Simulation summary

| Formula | Symmetry | Case | Theory | Remark | E_form [eV per atom] |
|---|---|---|---|---|---|
| MoSSe | P3m1, trigonal | - | rev-vdW-DF2 | doubtful: it includes the strain energy of another functional's geometry | -0.85 |
| TiSnSe4 | P2/m, monoclinic | atomically thin sheet, 1 layer thick | r²SCAN | doubtful: it includes the strain energy of another functional's geometry | -0.78 |